Crystal	Space group	System	Method	Mean density of states in a window of roughly ±0.4 eV centred on E_F [states/eV per atom]
Cr3V	P4/mmm	neutral Cr on the vanadium site, 32-atom supercell	HISS	0.415
A15 SnV3	Pm-3n	-	DFT-LDA	1.408
L12 Co3V	-	-	HSE03	0.408
TaMoCN	P3m1	B substituting for C (site 2 of 2), 25% B	DFT-LDA	0.459
Pd3Se2	Cmcm	Br incorporated on the Se sublattice (8-fold site), 1/12 substitution	r²SCAN+SOC	0.569
MoHf2Ti2C5	R-3m	Sc incorporated on the Hf sublattice, 1/8 substitution	HSE	0.158
Sn2In4Au3	P3m1	Sb incorporated on the Sn sublattice (site 1 of 2), 1/8 substitution	GGA-PBEsol	0.353
ZnPt2MgBa	I-4m2	neutral Zn vacancy, 25-atom supercell	HSEsol	0.281